Computed values

## non-crystalline C₈H₁₁N₁₁Si₇₀ (2.339 g/cc)
r2SCAN+rVV10 results
remark: a learned potential made the glass
Young's modulus: 125.490 GPa
mean bond length: 2.167 Å
formation energy: 0.012 eV/atom
pressure: -1.350 GPa

## non-crystalline Si₈₆N₁₄ (2.393 g/cc)
r2SCAN+rVV10 results
remark: a learned potential made the glass
Young's modulus: 126.845 GPa
mean coordination: 3.843
mean bond length: 2.235 Å
formation energy: 0.020 eV/atom
pressure: -1.035 GPa

## non-crystalline B₂₂H₇Si₇₁ (2.265 g/cc)
r2SCAN+rVV10 results
remark: a learned potential made the glass
Young's modulus: 121.790 GPa
mean coordination: 4.320
mean bond length: 2.207 Å
formation energy: 0.283 eV/atom
pressure: -1.123 GPa

## amorphous Si60N40 at 2.742 g/cm³
r2SCAN+rVV10 results
remark: a learned potential made the glass
Young's modulus: 196.424 GPa
mean coordination: 3.610
mean bond length: 1.956 Å
formation energy: -0.628 eV/atom
pressure: -1.173 GPa

## non-crystalline Si₅₆C₄₄ (2.342 g/cc)
r2SCAN+rVV10 results
remark: a learned potential made the glass
Young's modulus: 165.761 GPa
mean bond length: 1.981 Å
formation energy: 0.328 eV/atom
pressure: -8.343 GPa

## non-crystalline Si₅₈N₄₂ (2.800 g/cc)
r2SCAN+rVV10 results
remark: a learned potential made the glass
Young's modulus: 200.875 GPa
mean coordination: 3.590
mean bond length: 1.928 Å
formation energy: -0.645 eV/atom
pressure: -0.009 GPa

## non-crystalline H₄₄Si₅₆ (1.948 g/cc)
r2SCAN+rVV10 results
remark: a learned potential made the glass
Young's modulus: 67.351 GPa
mean coordination: 3.986
mean bond length: 2.327 Å
formation energy: 0.185 eV/atom
pressure: 3.186 GPa

## amorphous C53Si25H22 at 2.412 g/cm³
r2SCAN+rVV10 results
remark: a learned potential made the glass
Young's modulus: 204.737 GPa
mean bond length: 1.797 Å
formation energy: 0.242 eV/atom
pressure: 0.661 GPa

## amorphous Si55C20H18N7 at 2.066 g/cm³
r2SCAN+rVV10 results
remark: a learned potential made the glass
Young's modulus: 98.598 GPa
mean bond length: 2.045 Å
formation energy: 0.077 eV/atom
pressure: -4.013 GPa

## non-crystalline H₁₁N₁₈Si₇₁ (2.318 g/cc)
r2SCAN+rVV10 results
remark: a learned potential made the glass
Young's modulus: 117.756 GPa
mean coordination: 3.768
mean bond length: 2.171 Å
formation energy: -0.104 eV/atom
pressure: -1.079 GPa

## non-crystalline C₈₆Si₁₄ (2.737 g/cc)
r2SCAN+rVV10 results
remark: a learned potential made the glass
Young's modulus: 317.655 GPa
mean coordination: 3.410
mean bond length: 1.600 Å
formation energy: 0.563 eV/atom
pressure: 7.531 GPa

## non-crystalline C₉₂H₈ (2.857 g/cc)
r2SCAN+rVV10 results
remark: a learned potential made the glass
Young's modulus: 565.290 GPa
mean coordination: 3.603
mean bond length: 1.518 Å
formation energy: 0.561 eV/atom
pressure: 7.114 GPa

## non-crystalline C₁₂H₂₄Si₆₄ (2.079 g/cc)
r2SCAN+rVV10 results
remark: a learned potential made the glass
Young's modulus: 88.622 GPa
mean coordination: 3.942
mean bond length: 2.266 Å
formation energy: 0.207 eV/atom
pressure: -0.438 GPa

## amorphous Si65H35 at 1.802 g/cm³
r2SCAN+rVV10 results
remark: a learned potential made the glass
Young's modulus: 55.728 GPa
mean coordination: 3.984
mean bond length: 2.358 Å
formation energy: 0.193 eV/atom
pressure: -0.529 GPa

## non-crystalline B₇₂Si₂₀C₈ (2.234 g/cc)
r2SCAN+rVV10 results
remark: a learned potential made the glass
Young's modulus: 214.969 GPa
mean coordination: 5.057
mean bond length: 1.875 Å
formation energy: 0.296 eV/atom
pressure: -7.167 GPa

## non-crystalline C₈₂Si₁₈ (2.931 g/cc)
r2SCAN+rVV10 results
remark: a learned potential made the glass
Young's modulus: 387.691 GPa
mean coordination: 3.660
mean bond length: 1.667 Å
formation energy: 0.564 eV/atom
pressure: 5.254 GPa

## non-crystalline B₄₉C₂₄H₁₇N₁₀ (2.634 g/cc)
r2SCAN+rVV10 results
remark: a learned potential made the glass
Young's modulus: 383.803 GPa
mean coordination: 4.477
mean bond length: 1.634 Å
formation energy: 0.096 eV/atom
pressure: 18.764 GPa